crystal  symmetry  case  method  remark  result
SrAu2Se4  I41/a  -  GGA-PBEsol  -  directional harmonic mean hole mass ⟨1/mh*⟩⁻¹ 1.159 mₑ
In2O3  P3121  -0.5% biaxial strain in the (11-20) plane  r²SCAN  doubtful  directional harmonic mean hole mass ⟨1/mh*⟩⁻¹ 1.976 mₑ
ordered Hf0.75Zr0.25SSe  No. 156  -  r²SCAN  -  directional harmonic mean hole mass ⟨1/mh*⟩⁻¹ 0.319 mₑ
ordered HfSn0.5Ge0.5O4  No. 65  (010) plane strained biaxially by -0.75%  r²SCAN  -  directional harmonic mean hole mass ⟨1/mh*⟩⁻¹ 1.732 mₑ
ordered Ba0.5Ca0.5ZrO3  No. 121  in the unit cell of BaSrZr2O6  GGA-PBEsol  doubtful  directional harmonic mean hole mass ⟨1/mh*⟩⁻¹ 1.335 mₑ
Sb2S3  No. 12  -1.5% uniaxial strain parallel to [100]  PBE+D3(BJ)  doubtful  directional harmonic mean hole mass ⟨1/mh*⟩⁻¹ 0.376 mₑ
CsKTeCl6  F-43m  +4.5% biaxial strain in the (111) plane  vdW-DF-C09  -  directional harmonic mean hole mass ⟨1/mh*⟩⁻¹ 1.913 mₑ; strain energy Es 13.43 meV atom⁻¹; mean in-plane normal stress in the tension-positive convention 1.513 GPa
CuAg3Cl2Br2  No. 166  -  r2SCAN+D3(BJ)  -  directional harmonic mean hole mass ⟨1/mh*⟩⁻¹ 1.906 mₑ
Cu3TeS3Cl  No. 160  (10-10) plane strained biaxially by -1.6%  GGA-PBE  doubtful  directional harmonic mean hole mass ⟨1/mh*⟩⁻¹ 0.785 mₑ
Rb6BiAs  P4/mmm  at 6 GPa  PBE+D3  doubtful  directional harmonic mean hole mass ⟨1/mh*⟩⁻¹ 0.739 mₑ
AlYLa2O6  No. 123  -  r²SCAN  doubtful  directional harmonic mean hole mass ⟨1/mh*⟩⁻¹ 0.701 mₑ
SnSi3O8  Cmmm  on the lattice of GeSi3O8  GGA-PBEsol  -  directional harmonic mean hole mass ⟨1/mh*⟩⁻¹ 1.260 mₑ